First-principles data

Calculations on TaV3Mn4 (Pmmm) with DFT-r2SCAN yield a calculated fundamental gap including spin–orbit effects of 0.00 eV.

Calculations on InBa2Sb2 (Cmc2_1) with DFT-HSE06 yield a calculated fundamental gap including spin–orbit effects of 0.00 eV.

Calculations on Ta5Au (Cmmm) with DFT-r2SCAN yield a calculated fundamental gap including spin–orbit effects of 0.00 eV.

With DFT-r2SCAN, we obtain for Hf3As (C2/c) a calculated fundamental gap including spin–orbit effects of 0.00 eV.

Calculations on Pd2Ba3Sb4 (C2/m) with r2SCAN+rVV10 yield a calculated fundamental gap including spin–orbit effects of 0.00 eV.

With DFT-r2SCAN, we obtain for Au12Ag6Pt (R-3) a calculated fundamental gap including spin–orbit effects of 0.00 eV.

Calculations on BiCdSb (P1) with DFT-HSE06 yield a calculated fundamental gap including spin–orbit effects of 0.00 eV.

With DFT-HSE06, we obtain for BiAu5Pd4 (C2/m) a calculated fundamental gap including spin–orbit effects of 0.00 eV.

With DFT-r2SCAN, we obtain for Mn2Pd8Bi (C2/m) a calculated fundamental gap including spin–orbit effects of 0.00 eV.

Calculations on LaAuSb (P63/mmc) with r2SCAN+rVV10 yield a calculated fundamental gap including spin–orbit effects of 0.00 eV.

With DFT-r2SCAN, we obtain for CoVTa (Amm2) a calculated fundamental gap including spin–orbit effects of 0.00 eV.

With DFT-r2SCAN, we obtain for AuV3C2 (P6_3/mmc) a calculated fundamental gap including spin–orbit effects of 0.00 eV.

Calculations on RhIr2Cu (C2/m) with DFT-r2SCAN yield a calculated fundamental gap including spin–orbit effects of 0.00 eV.

Calculations on AlAu2Ti5 (I4/mmm) with DFT-r2SCAN yield a calculated fundamental gap including spin–orbit effects of 0.00 eV.

Calculations on BiAgLi2 (F-43m) with DFT-HSE06 yield a calculated fundamental gap including spin–orbit effects of 0.00 eV.

Calculations on Pt9Cr2Mo (P4/mmm) with DFT-r2SCAN yield a calculated fundamental gap including spin–orbit effects of 0.00 eV.